Calculated properties

the Ag-Au-Cu compound Ag3Au3Cu (Imm2) was studied in EAM (force field) (remark: doubtful: the cell and its end members may not have kept one structure), where its excess enthalpy over a mechanical mixture of Immm Ag6Cu and Immm Au6Cu equals 1.676 meV atom⁻¹.
the Ag-Au-Cu compound AgAu5Cu (Imm2) was studied in HSE (remark: doubtful: the cell and its end members may not have kept one structure), where its excess enthalpy over a mechanical mixture of Immm Ag6Cu and Immm Au6Cu equals -20.34 meV atom⁻¹.